Calculated properties

r²SCAN predicts that N in an interstitial site at the commensurate B20 CoSi(001)/TiN(111) interface with Ti termination on the TiN side (one solute atom per 1.15 nm², matched at 6:15 surface cells, rotated by 0°, TiN strained by 1.5% and -2.4%) (remark: not checked against measurements; an idealized interface, with no sites tried inside the TiN; the host has moments that may be an artifact; the interface was relaxed in a higher electronic state; the conductor would break within itself first) has a free-surface segregation energy from an interstitial site in bulk CoSi (negative if bound) (solute on the TiN fracture surface) of -5.54 eV.